## F at the Σ5 (001) twist grain boundary in fcc Rh, one impurity atom per 0.72 nm²
RPBE results
remark: the same calculation in r2SCAN missed its lab check
segregation energy at the preferred site with respect to the substitutional position in bulk Rh (negative = exothermic): -1.26 eV

## w-Al₀.₇₅Sc₀.₂₅N:(Si,C) with Si substituting 8.33% of cations and C substituting 8.33% of anions, fully relaxed Al₃₂Sc₁₂Si₄C₄N₄₄ supercell, one special quasi-random structure
r2SCAN+rVV10 results
density ρ: 3.366 g/cm^3
effective polar phonon frequency perpendicular to the c axis: 630 1/cm
effective polar-mode frequency along the c-axis: 509 1/cm

## alpha-quartz SiO₂ in P3₂21, complex of an O vacancy defect and a substitutional Al impurity at the Si site, charge 0, spin 1/2, about C1 symmetry, nucleus: O with 1 Si at 1.60 Å and 1 Al at 1.69 Å, 3.93 Å from the atom with the most spin
r2SCAN on HSE06 geometries results
remark: this charge is never the stable one
quadrupolar coupling constant χ of oxygen-17: -3.77 MHz
∫(ρ↑ − ρ↓) dV over the atom's Voronoi cell: 0.018 electrons

## gas-phase dissociation PdF4⁺ (in loosely held pieces) → PdF3⁺ + F
ωB97M-V//ωB97X-D3(BJ) results
remark: not checked against measurements; a ground state's spin is unsure
dissociation energy D_0: 0.90 eV

## a shorted capacitor of polar (Pca21) ZrO2 (001) between Ag(111) electrodes, 8 cation planes thick, fcc Ag strained to fit the film, abrupt single-domain model, polarization counted from cubic fluorite
RPBE on r2SCAN+rVV10 geometries results
remark: not checked against measurements; the electrode is strained by up to 5.3%
out-of-plane electric field E_film (negative if opposed to the polarization P): -0.8 MV/cm

## low-density non-crystalline InGaZnO₄ (mass density 5.53 g/cm³), Ga atom (neighbours O at 1.84, 1.88 and 1.88 Å; H at 1.58 Å; nearest metal Zn at 2.91 Å; 1.58 Å from the defect) at an O vacancy holding two H (charge 0; as two H on metals; the missing O was bonded to 1 In and 2 Ga; nearest metals Ga at 1.6 Å, In at 2.2 Å, Ga at 2.5 Å, Zn at 2.9 Å and Ga at 3.6 Å)
LAK ΔSCF on r2SCAN geometries results
remark: not checked against measurements; a learned potential made the glass
Ga 2p XPS binding energy shift vs. the mean over Ga atoms in the defect-free film: 0.01 eV

## slab model of the monoclinic ZrO₂ (111) surface (P21/c, free-standing, 5 cation layers), clean surface, 1×2 supercell
one-shot HSE06 on r2SCAN+rVV10 orbitals and geometries results
remark: not checked against measurements
γ_surf (mean of both faces): 1.24 J/m^2
ΔE vs. bulk monoclinic (P21/c): 383.0 meV per cation

## rhombohedral AlF₃, Si interstitial defect
r2SCAN with HSE06 band edges results
remark: a lower state may be missing; the host's gap may be too narrow
E(-/0) - E_VBM: 8.63 eV
E_CBM - E(-/0): 1.89 eV
E(2-/-) - E_VBM: 9.55 eV
E_CBM - E(2-/-): 0.97 eV

## amorphous indium gallium zinc oxide with an atomic ratio of In:Ga:Zn = 5:1:3, O atom (bonded to 2 In and 2 Zn; 3.59 Å from the defect) (the higher in coupling of 2 such) at interstitial H (charge +1; as a hydroxyl; nearest metals Zn at 2.6 Å, In at 2.8 Å, Zn at 2.8 Å, In at 2.9 Å and Ga at 3.0 Å)
HSE06 on r2SCAN geometries results
remark: such values missed their lab check; a learned potential made the glass; includes a lasting rearrangement of the glass; the sign means little, as η is near 1
¹⁷O quadrupole coupling C_Q (eQV_zz/h): 2.50 MHz

## formation of [As(C₆H₄O₂)(OH)] from [As(OH)₃] and C₆H₆O₂ in aqueous solution with release of 2 H₂O, ligand, in any protonation state: catecholate
LC-ωPBE-D3(BJ)/SMD//B3LYP-D4 with no outer waters results
remark: not checked against measurements, and ωB97M-V/SMD's mean absolute error on binding constants is 8.1 log units
log_10 K (25 °C): 1.2

## reaction cyclo[C(CH₂CH₃)(SiI₃)CHCHCHCH]* → cyclo[C(CH₂CH₃)(SiI₂)CHCHCHCH]* + I* on Si-terminated NiSi₂(111)
r2SCAN+rVV10//rev-vdW-DF2 results
remark: not checked against measurements
energy change of the surface reaction, each species adsorbed on its own: -1.37 eV

## amorphous indium gallium oxide with an atomic In:Ga ratio of 1:1, O atom (bonded to 2 In and 1 Ga; 3.91 Å from the defect) at interstitial H (charge +1; as a hydroxyl; nearest metals Ga at 2.4 Å, In at 2.7 Å, In at 2.8 Å, Ga at 3.1 Å and Ga at 3.3 Å)
r²SCAN results
remark: such values missed their lab check; a learned potential made the glass
¹⁷O quadrupole coupling C_Q (eQV_zz/h): 4.93 MHz
electric-field-gradient (EFG) asymmetry η: 0.49